compound  space group  case  theory  remark  near-Fermi-level density of states (DOS, window half-width ≈ 0.4 eV) [states/eV per atom]
La3CuN3  P4/mmm  neutral H interstitial, 28-atom cell  PBEsol  -  0.200
La5Ge2Sb  Fmmm, no. 69  In-for-Ge substitution (site 2 of 2), 1 in 8  HSE06  -  0.881
Hf3Zr2C2N3  C2/m, no. 12  Sn-for-Zr substitution, 1 in 6  r2SCAN  -  0.231
La4Pt3Au  Pmm2, no. 25  neutral La vacancy (next to 7 Pt), 32-atom cell  PBEsol  -  0.728
LaAl3Si  I4mm, no. 107  neutral Al vacancy (4-fold site), 25-atom cell  v2-sregTM  -  0.466
Ba2Sr3In5Sn  P-6m2, no. 187  neutral Sr vacancy (5-fold site), 33-atom cell  PBEsol  -  0.530
MoRuAl  I4mm, no. 107  Hg-for-Al substitution, 1 in 9  HSE12s  doubtful: this method may have relaxed the cell to another structure than the given one  0.391
Hf3AlCN  P-3m1  -  BEEF-vdW  -  0.345